[PBE0-D3(BJ)] gaseous Se(OEt)2: Se-L bond length (L bound through O) = 1.777 Å, IAO charge on the central Se = 0.66 e, atoms-in-molecules (AIM) charge of the central Se atom = 0.97 e
[ωB97X-D3(BJ)] gaseous SeOF4⁻, doublet, anion of: tetrafluorooxoselenium: Se-O internuclear distance = 1.587 Å, Se(center)–F(ligand) distance = 1.840 Å, min ∠F-Se-F = 88 °, largest F–Se–F bond angle = 159 °, F–Se–O angle = 101 °
[ωB97X-D3(BJ)] gaseous SeO2F2, name: difluorodioxoselenium: Se(center)–O(ligand) distance = 1.571 Å, Se(center)–F(ligand) distance = 1.691 Å, angle subtended at Se by two F atoms = 94 °, F–Se–O angle = 108 °, angle subtended at Se by two O atoms = 126 °
[ωB97X-D3(BJ)] gaseous Se(OH)2, name: dihydroxoselenium: Se(center)–O(ligand) distance = 1.781 Å, angle subtended at Se by two O atoms = 100 °